Calculated properties

Formula & Space group & System & Theory & Remark & CBM effective mass [m_e] \\
\hline
CdAt$_2$ & R$\bar{3}$m & 2D form, 1-layer slab & rVV10 & doubtful & 0.20 \\
Zn$_3$MgSTe$_3$ & Pm & - & HSE & - & 0.18 \\
PtSn$_2$S$_6$ & R$\bar{3}$ & - & sX-LDA & - & 0.79 \\
LaH$_2$I & P$\bar{3}$m1 & 2D form, thickness of 2 layers & LDA (VWN) & - & 1.29 \\
Ag2CdP2S6 & C2/c & - & HSE03 & - & 0.28 \\
W$_3$Se$_4$STe & P1 & - & r²SCAN+D3(BJ) & - & 0.65 \\
chalcopyrite BeCN2 & I-42d & - & GGA-PBEsol & - & 0.39 \\
AlSiO$_3$ & P$\bar{3}$1m & - & PBEsol+D3 & - & 1.18 \\
MgHgGePbP$_4$ & I$\bar{4}$ & - & MS1 & - & 0.05 \\
MgPbAsO$_4$Cl & C2/c & - & r²SCAN & - & 1.84 \\
CoPTe & Pbca & - & HSEsol & - & 1.01 \\
Sr$_2$Ba$_2$PBr$_5$ & Immm & - & optB88-vdW & - & 0.46 \\
CoCaLiH$_6$ & F$\bar{4}$3m & - & LDA & - & 0.63 \\
Se$_5$S$_3$ & P1 & - & rev-vdW-DF2 & doubtful: the gap is so narrow that the bands may be inverted & 0.21 \\
NaSbSeS & P2/m & - & optB88-vdW & - & 0.20 \\
KLiCu$_2$Cl$_4$ & I222, no. 23 & - & rev-vdW-DF2 & - & 0.61 \\